MoSe2 on PtSe2
functional: r2SCAN+rVV10
interlayer binding energy per unit area: 16.0 meV Å⁻²
vdW gap width: 3.50 Å
interface dipole Δ: -0.0579 eV

ScFeGe [P-62m]
functional: DFT-r2SCAN
bulk modulus B0: 111 GPa

TiGe2 (010) on a Ga4GeO8 (20-1) substrate
functional: r2SCAN+rVV10
shortest distance across the interface: 2.04 Å
interface dipole Δ: -1.16 eV

interface of InxGa1−xAs (x = 0.625) with InxAl1−xAs (x = 0.4375), (001) orientation, at the in-plane lattice constant of In0.375Al0.625As
functional: HSE06+SOC
conduction band lineup (In0.4375Al0.5625As measured from In0.625Ga0.375As): 0.682 eV
valence band lineup (In0.625Ga0.375As measured from In0.4375Al0.5625As): 0.364 eV
theoretical Eg(In0.625Ga0.375As): 0.557 eV
theoretical Eg(In0.4375Al0.5625As): 1.60 eV

I-42d MgGeP2(001) on Pm-3m BaZrO3(100)
functional: r2SCAN+rVV10 with HSE06 band edges
valence band lineup (MgGeP2 measured from BaZrO3): 2.94 eV
conduction band lineup (MgGeP2 measured from BaZrO3): 0.350 eV

Zn2SiO4 (21-31)/GeSb2Te4 (0001) interface
functional: r2SCAN+rVV10 with HSE06 band edges
valence band lineup (Zn2SiO4 measured from GeSb2Te4): -2.62 eV
conduction band lineup (Zn2SiO4 measured from GeSb2Te4): 2.00 eV

LiNbO2 (0001) with a Sb (0001) overlayer
functional: r2SCAN+rVV10 with HSE06 band edges
remark: this method failed a lab check: a barrier's change between two metals on one substrate
Schottky barrier height for electrons: 2.18 eV
Schottky barrier height for holes: 0.181 eV

Cmcm Sr3Sn2O7(100) on F-43m ZnSe(110), fit 2
functional: r2SCAN+rVV10
work of separation per unit area: 0.461 J m-2
shortest distance across the interface: 2.01 Å
interface dipole Δ: -2.46 eV

Heusler Co2FeGa(331) surface
functional: DFT-r2SCAN
surface formation energy: 2.45 J m-2

TiW (111) [bcc (111)] on a LaCuOSe (100) substrate
functional: r2SCAN+rVV10
shortest distance across the interface: 1.90 Å
interface dipole Δ: 0.334 eV

P63/mmc MoS2(0001) on F-43m InP(110), fit 3
functional: r2SCAN+rVV10
work of separation per unit area: 0.253 J m-2
shortest distance across the interface: 3.14 Å
interface dipole Δ: 0.0833 eV

WSi2 (110) on an InGa3N4 (010) [wurtzite (11-20)] substrate
functional: r2SCAN+rVV10
remark: this method failed a lab check: work of separation
work of separation per unit area: 2.02 J m-2